First-principles data

Compound; Symmetry; Case; Functional; Magnetic moment [μB per atom]
GdFe₂B₂; I4/mmm; (100) face, 3.6 Å thick layer; PBEsol+SOC; 2.12